a single C adatom on clean TiN(100) was studied in transition-state theory on rev-vdW-DF2 with r2SCAN+rVV10's prefactor (remark: the same calculation in r2SCAN+rVV10 missed its lab check on barriers), where its Γ_hop per path in the easiest direction at 25 °C equals 2.5e-11 s⁻¹, its Γ_hop per path in the easiest direction at 100 °C equals 1.2e-06 s⁻¹, its Γ_hop per path in the easiest direction at 250 °C equals 0.24 s⁻¹ and its Γ_hop per path in the easiest direction at 400 °C equals 220 s⁻¹.